DFT results

Compound	System	Theory	Remark	Result
a bilayer of PtSSe (Se-Pt-S from the bottom) on ZrS2 in AbC BcA stacking	sites lettered from the bottom, anions in capitals, strained to a common lattice	r²SCAN+rVV10	not checked against measurements	highest valence-band energy minus the top-side vacuum energy, at 0.41 of the way from the Γ point to the K point -6.662 eV; layer-projected weight of the valence band maximum (VBM) on layer 1 from the bottom 1 %; layer-projected weight of the valence band maximum (VBM) on layer 2 from the bottom 99 %; CB edge position (M point) vs. top vacuum level -6.002 eV; wavefunction weight on layer 1 from the bottom at the conduction band edge E_c 99 %; wavefunction weight on layer 2 from the bottom at the conduction band edge E_c 1 %
bilayer of GaSe-type Ga2SSe (S-Ga-Ga-Se from the bottom) on SnS2 in AbC BccB stacking	registry given bottom first, anions in caps, strained to a shared lattice constant a	rev-vdW-DF2 with spin-orbit coupling	not checked against measurements	highest valence-band energy minus the top-side vacuum energy, at 0.24 of the way from the Γ point to the K point -5.973 eV; layer-projected weight of the valence band maximum (VBM) on layer 1 from the bottom 10 %; layer-projected weight of the valence band maximum (VBM) on layer 2 from the bottom 90 %; CB edge position (M point) vs. top vacuum level -5.174 eV; wavefunction weight on layer 1 from the bottom at the conduction band edge E_c 97 %; wavefunction weight on layer 2 from the bottom at the conduction band edge E_c 3 %
SnS2/CuGaP2Se6 heterostructure (monolayer on polar monolayer)	commensurate √3×√3/1×1 stack, 30° relative rotation, matching strain applied to the polar layer, its dipole moment directed towards SnS2, which faces its copper side	rev-vdW-DF2 with spin-orbit coupling	not checked against measurements	valence band edge with respect to the vacuum above, at Γ of the supercell's folded zone -5.800 eV; layer-projected weight of the valence band maximum (VBM) on layer 1 from the bottom 99 %; layer-projected weight of the valence band maximum (VBM) on layer 2 from the bottom 1 %; conduction band minimum at M of the folded supercell zone, referenced to the vacuum above -5.406 eV; wavefunction weight on layer 1 from the bottom at the conduction band edge E_c 9 %; wavefunction weight on layer 2 from the bottom at the conduction band edge E_c 91 %
parallel-stacked bilayer GaSe in the AbbA BccB configuration	layers pressed together at 8 GPa, registry given from bottom to top, anions as capital letters	DFT (LDA)	not checked against measurements	VBM relative to the vacuum level above -5.237 eV; energy of the conduction band bottom with the top-side vacuum level set to zero -4.055 eV
CuInP2S6-type monolayer of CuAlP2Se6	relaxed from a polar start, dipole up	r²SCAN+rVV10	not checked against measurements; another form is lower than the polar one	VB edge position at K relative to E_vac on the upper side -5.537 eV; E_CBM at Γ w.r.t. the vacuum above the top surface -3.760 eV
bilayer CdCl2 (parallel, AbC BcA stacking)	stacking sequence read from the bottom up, capital letters denote anions	r²SCAN+rVV10	not checked against measurements	vacuum-aligned VBM at Γ (upper-side vacuum) -8.328 eV; layer-projected weight of the valence band maximum (VBM) on layer 1 from the bottom 50 %; layer-projected weight of the valence band maximum (VBM) on layer 2 from the bottom 50 %; E_CBM at Γ w.r.t. the vacuum above the top surface -3.877 eV; wavefunction weight on layer 1 from the bottom at the conduction band edge E_c 50 %; wavefunction weight on layer 2 from the bottom at the conduction band edge E_c 50 %
parallel bilayer of CdI2-type ZnCl2 on GaS in AbbA CaB stacking	registry given bottom first, anions in caps, strained to a shared lattice constant a	r²SCAN+rVV10	not checked against measurements	highest valence-band energy minus the top-side vacuum energy, at 0.27 of the way from the Γ point to the K point -6.411 eV; layer-projected weight of the valence band maximum (VBM) on layer 1 from the bottom 97 %; layer-projected weight of the valence band maximum (VBM) on layer 2 from the bottom 3 %; CB edge position (M point) vs. top vacuum level -3.637 eV; wavefunction weight on layer 1 from the bottom at the conduction band edge E_c 97 %; wavefunction weight on layer 2 from the bottom at the conduction band edge E_c 3 %
a bilayer of PtSSe (S-Pt-Se from the bottom) in AbC AcB stacking	sites lettered from the bottom, anions in capitals	rev-vdW-DF2	not checked against measurements	VBM relative to the vacuum level above -5.038 eV; energy of the conduction band bottom with the top-side vacuum level set to zero -4.359 eV